Calculated properties

| crystal | space group | system | functional | remark | result |
|---|---|---|---|---|---|
| the reaction Ru(acac)2(CO)2* + H* → Ru(acac)(CO)2* + Hacac* on Al-terminated RuAl(100) | - | Hacac: acetylacetone (enol), acac: acetylacetonate | RPBE//rev-vdW-DF2 | the barrier may be too low, as DFT didn't follow the whole path; the barrier may be far too high, as the path may not begin at the reactant's lowest pose; only an estimate, as no saddle converged | reaction barrier referenced to the separately adsorbed reactants 1.92 eV |
| tetragonal GeO2 | - | substitutional mercury on the germanium site (HgGe), charge +1, spin 1/2, about D2h symmetry, nucleus: Ge with 6 O at 1.84 to 1.92 Å, 2.96 Å from the atom with the most spin, mean of 2 alike | PBEsol on HSE06 geometries | the isotropic part lacks core polarization | isotropic hyperfine coupling A_iso of the ⁷³Ge nucleus 1.86 MHz; anisotropic ⁷³Ge hyperfine coupling constant b (A∥ = a + 2b) -0.04 MHz |
| anatase TiO2 with 2 Nd for Ti and 1 O vacancy in 16 formula units | - | lowest arrangement found, stress-free, space group P1 | PBEsol | not checked against measurements; the anatase cell is partly reconstructed; functionals give different space groups | lowest optical phonon frequency ω(Γ) for the 47-atom cell with no LO-TO correction 57 cm-1 |
| gaseous CoCp(PF3) | - | name: (cyclopentadienyl)(trifluorophosphine)cobalt | ωB97M-V//ωB97X-D3(BJ) | - | proportion of Co 3d character in the extra electron's orbital in the optimised anion structure 73 %; proportion of Co 4s character in the extra electron's orbital in the optimised anion structure 15 %; r_rms (added-electron orbital, anion at its optimized geometry) 1.3 Å |
| bilayer of GaSe-type In2SSe (Se-In-In-S from the bottom) on GaSe-type In2SSe (S-In-In-Se from the bottom) in AbbA AccA stacking | - | sites lettered from the bottom, anions in capitals | HSE06-D3(BJ) on r2SCAN+rVV10 geometries | not checked against measurements; sensitive to the layer spacing, which this method didn't relax | ΔE w.r.t. AbbA BaaB stacking 121.83 meV per unit cell |
| CH3CHI adsorbed on Rh(111) precovered with 1.9 acac per nm² | - | 1.57 nm² cell, acac: acetylacetonate | rev-vdW-DF2 | - | d_min(C–Rh), adsorbate C to surface Rh 2.02 Å; d_min(I–Rh), adsorbate I to surface Rh 2.60 Å; r(C–H) within the adsorbate 1.10 Å; C–C bond length in the adsorbate 1.51 Å; r(C–I) within the adsorbate 2.29 Å |
| monoclinic HfO2 | - | carbon-calcium pair (CO–CaHf), charge 0, spin 1, on the O site with 3 Hf at a mean 2.08 Å, about C1 symmetry, nucleus: O with 1 C at 1.33 Å, 2 Hf at 2.11 to 2.80 Å and 1 Ca at 2.25 Å, 1.33 Å from the atom with the most spin | HSE06 | - | p-orbital spin population in the atom's PAW sphere 0.195 electrons |
| bare Ru(0001) | - | band of the antisymmetric deformation of CH3 bonded to C (2 modes per cell) at the reacting site before the step Et* → CH2=CH2* + H* (earlier: Et is adsorbed alone), 1.0 nm² cell | r2SCAN+rVV10 | such values missed their lab check in r2SCAN+rVV10 | mean harmonic wavenumber weighted by IR intensity 1463 cm-1; ν̃_harm with H replaced by ²H 1053 cm-1 |
| hexagonal InN | P63mc | wurtzite structure, in tension along [10-10], other stresses relaxed | r²SCAN | - | dilatation at 1% applied strain in tension 0.4 %; dilatation at 2.5% applied strain in tension 0.9 %; dilatation at 5% applied strain in tension 1.8 %; dilatation at 7.5% applied strain in tension 2.6 %; dilatation at 10% applied strain in tension 3.4 %; dilatation at 12.5% applied strain in tension 4.2 % |
| NbN | P-6m2 | Cd migration by the vacancy mechanism, on N's site, paired with a vacancy of N | RPBE on r2SCAN geometries | not checked against measurements; an upper bound; a structure wasn't relaxed in its final electronic state; activation energies built on it missed their lab check | migration barrier within the (001) plane 2.69 eV; upper bound on the 3D migration barrier 3.78 eV; highest transition-state energy among the impurity hops, referenced to the ground-state impurity–vacancy complex 1.17 eV |
| vacuum-separated Hf0.5Zr0.5O2 (010) slab containing 6 cation planes and constructed from the non-centrosymmetric orthorhombic structure (space group Pca2_1) | - | polar axis c, Hf and Zr in alternate planes, with 1 × (O replaced by NH) on each face per 27 Å² cell | r2SCAN on r2SCAN+rVV10 geometries | not checked against measurements; the bare film is only metastable | formation energy per NH replacing one O of the pristine slab, using NH3 and producing H2O (negative if favorable) 1.169 eV |
| a-In2O3 | - | In atom (bonded to 6 O; 2.54 Å from the defect) at interstitial H (charge +1; as a hydroxyl; nearest metals In at 2.5 Å, In at 2.6 Å, In at 2.7 Å, In at 2.8 Å and In at 2.9 Å) | LAK on r2SCAN geometries | such values missed their lab check, which had only other elements; a learned potential made the glass | C_Q (e²qQ/h) of ¹¹⁵In 154 MHz |
| aqueous-phase hydrolysis of the Si-O linkage by H3O⁺ in the Si(CH3)3-OH cluster representing a low-κ organosilicate dielectric | - | 3 further explicit waters, etchant at 1 mol/L, direct path with no adduct | ωB97M-V/C-PCM//B3LYP-D4 | this method missed its lab check; the change with temperature is unreliable; a lower path may exist; probably too high, as the hydronium must stay beside the bond | log10 of the pseudo-first-order Eyring rate constant per bond in s⁻¹ at 80 °C and 1 mol/L etchant 1.6; log10 of the pseudo-first-order Eyring rate constant per bond in s⁻¹ at 160 °C and 1 mol/L etchant 2.4 |
| adsorbed SiHSiH on Ir(100) | - | - | rev-vdW-DF2 | this method missed its lab check; some starts fell apart, so it may be short-lived | formation energy (reference species: SiH4(g), H2(g)) -3.51 eV |
| normal Hf-O bond at the orthorhombic HfO2(100)/amorphous SiO2 interface | - | 0.6 Å into the orthorhombic HfO2 from interface 1, total charge 0, reaction: Hf-O + H2O → Hf-OH + H-O | HSE06 | one path at one site in one model; not checked against measurements | reaction energy 0.16 eV |
| pristine (0001) facet of Re | - | ordered monolayer of the amine C12H27N (R-NH2 → RNH2*, R = dodecyl), 3.81 molecules per nm², 1 per cell | optB88-vdW on rev-vdW-DF2 geometries | not checked against measurements | reaction energy per molecule relative to the uncoated surface and gas-phase molecules (negative = favorable) -2.40 eV |
| interstitial H near the interface of HfO2 on GaAs(110) | - | 5.4 Å into the amorphous HfO2 from interface 1, the upper (110) face of GaAs against HfO2, bonded to 1 O at charge +1, bonded to 2 Hf at charge -1 | HSE06 | one site in one model; one charge is only metastable; the H stays a proton, with its electrons on the stack's own atoms; this method missed its lab check | (0/-1) charge transition level above the a-HfO2 VBM 2.08 eV; thermodynamic transition level (0/-1), energy below the conduction band minimum of amorphous HfO2 3.47 eV |
| uncovered (110) surface of SnO2 in the rutile structure | - | ligand transfer O* + NbF5 → O-NbF4* + F*, which hands F to a top Sn atom (originally bonded to 5 O), 1.29 nm² cell | rev-vdW-DF2//r2SCAN+rVV10 | not checked against measurements; sensitive to the slab's thickness; the ligand ends on another atom | ΔE from the separated reactants to the product -2.25 eV |
| the aqueous cleavage of the Si-N bond of Si(NHSiH3)2F-NHSiH3 (a cluster model of silicon nitride) by water (helped by acetic acid) | - | 3 further explicit waters, etchant at 1 mol/L, an alternative to the lowest path found, associative path | ωB97M-V/C-PCM//B3LYP-D4 | this method missed its lab check; ωB97M-V's Si-N barriers are far below those from measured etch rates | effective activation Gibbs energy at 25 °C (maximum rise above the lowest preceding minimum, reactants included) 65.8 kJ mol⁻¹ |
| β-Si3N4(0001) surface terminated with 6.0 NH2 and 6.0 NH per nm² | - | band of the antisymmetric C-H stretch of CH2 bonded to C and Ru (2 modes per cell) at the reacting site after the step Ru(dmbd)(CO)3 → Ru(dmbd)(CO)2* + CO (dmbd = 2,3-dimethylbutadiene), 1.5 nm² cell | PBEsol | such values missed their lab check in r2SCAN+rVV10; the product may have lower forms | mean harmonic wavenumber weighted by IR intensity 3099 cm-1 |
| zinc-blende ZnS(110) covered with one H2S per outermost Zn, of which one third are split into SH and H | - | reaction S-H* + AlMe3 → S-AlMe2* + CH4 (first ligand exchange), 1.22 nm² cell | ωB97M-V//r2SCAN+rVV10 | r2SCAN+rVV10 missed its lab check on barriers; the reference surface relaxed to a lower form | barrier height referenced to the adsorbed state 0.41 eV; transition state energy with respect to the isolated reactants -0.59 eV; reverse barrier from the adsorbed products 2.19 eV |
| cleavage of the Si–O bond by HF in water for the Si(OH)2F-OSiH3 cluster model of SiO2 | - | 2 further explicit waters, etchant at 1 mol/L, associative path | DLPNO-CCSD(T)/CBS//B3LYP-D4 plus ωB97M-V/SMD solvation | this method missed its lab check; the change with temperature is unreliable | log10 of the pseudo-first-order Eyring rate constant per bond in s⁻¹ at 80 °C and 1 mol/L etchant 2.7 |
| cubic O3Y2 | Ia-3 | substitutional silicon on the yttrium site (SiY), charge 0, spin 1/2, on the Y site with 6 O at a mean 2.28 Å, about C1 symmetry, nucleus: O with 1 Si at 1.66 Å and 3 Y at 2.52 to 2.75 Å, 2.65 Å from the atom with the most spin | HSE06 | this charge is never the stable one | p-orbital spin population in the atom's PAW sphere 0.007 electrons |
| bare Al(111) | - | Ga atom (in C4H10Ga; bonded to 2 C, and to 3 Al of the surface) of reacted GaEt3 (split into C4H10Ga (on Al) and C2H5 (on Al)), coverage 0.91 per nm² | RPBE ΔSCF on r2SCAN+rVV10 geometries | its lab check passed, but had no case like this; its calibration, in a metal, may not carry over; other products may be lower | Ga 2p3/2 BE (vs. E_F, one-point calibration to experiment) 1116.11 eV |
| rutile (O2Ti) | - | aluminum-fluorine pair (AlTi–FO), charge -1, spin 1/2, about C1 symmetry, nucleus: Ti with 6 O at 1.88 to 2.06 Å, 2.89 Å from the atom with the most spin | PBEsol on HSE06 geometries | hardly checked against measurements for such a metal; much of the isotropic part may be the PAW potential's error; the orbital term is left out, and may be large | isotropic part of the ⁴⁷Ti hyperfine tensor 2.57 MHz |
| wurtzite GaN | P63mc | Re on Ga's site, charge +3, spin 1/2, about Cs symmetry, nucleus: Ga with 4 N at 1.91 to 2.08 Å, 3.25 Å from the atom with the most spin, mean of 2 alike | DD-PBE0 on HSE06 geometries | the isotropic part lacks core polarization | Fermi contact term for ⁶⁹Ga 63.8 MHz; ⁶⁹Ga anisotropic hyperfine parameter b (A∥ = a + 2b) 6.03 MHz |
| amorphous ZrF4 | - | reaction ZrBr2* + F* + SiBr4(g) → ZrBr3* + SiFBr3(g) at a top Zr atom (originally bonded to 6 F), 1.39 nm² cell | r2SCAN+rVV10 | not checked against measurements; a state may be metastable; one site of one small amorphous model | reaction energy of the ligand's uptake 0.29 eV |
| gaseous SnMe3(NiPr2)⁻ | - | doublet, anion of: (diisopropylamido)trimethyltin | ωB97X-D3(BJ) | the ion is at best metastable | distance from the Sn centre to the nearest ligand C atom 2.190 Å; max. central atom-ligand distance d(Sn-C) 2.296 Å; Sn–N interatomic distance 2.269 Å; smallest C–Sn–C bond angle 94 degrees; maximum C-Sn-C angle 100 degrees; smallest ∠(C–Sn–N) 91 degrees |
| hydroxylated α-Al2O3(0001) (15.3 bridging OH/nm²) | - | band of the bend of OH bonded to two Al (the 2nd highest in wavenumber of 4 such; one mode per cell) at the reacting site after the step O-SiMe3* + AlMe3 → O-AlMe2* + SiMe4 (earlier: SiMe3(NMe2) binds at O-H and loses NMe2 as HNMe2), 1.4 nm² cell | r2SCAN+rVV10 | not checked against measurements; the product may have lower forms | infrared band strength per cell for out-of-plane polarisation 33 km/mol |
| substitutional Ir at the Ni site 1.4 Å below the Al-terminated NiAl(100) surface | - | - | rev-vdW-DF2 | this method missed its lab check on pure metals | energy change on moving the impurity to this site from an equivalent site 4.3 Å below the surface -0.13 eV |
| amorphous In-Ga-O with In:Ga = 1:2 | - | O vacancy holding one H (charge 0; as H on metal; the missing O was bonded to 1 In and 2 Ga; nearest metals Ga at 1.7 Å, Ga at 1.9 Å, Ga at 3.0 Å, Ga at 3.2 Å and In at 3.3 Å) | LAK on r2SCAN geometries | not checked against measurements; a learned potential made the glass; it may ionize in a larger cell; this form is never the stable one in HSE06 | square root of the second central moment of the full EPR spectrum due to In, Ga and H hyperfine interactions 270.9 mT; RMS field spread σ_B of the whole In, Ga and H EPR hyperfine pattern about its center of gravity (largest single-nucleus contribution excluded) 49.3 mT; normalized participation ratio of the spin density (~180-atom cell) 0.051 |
| EtOH adsorbed on hydroxylated monoclinic ZrO2(-111), with 2.3 terminal OH, 2.3 bridging OH and 2.3 H2O per nm² | - | coverage 0.75 per nm², intact | r2SCAN+rVV10 | - | adsorbate charge state from Bader charge analysis (net charge, electron gain negative) 0.04 e; E_vac(after adsorption) − E_vac(before adsorption) -0.51 eV |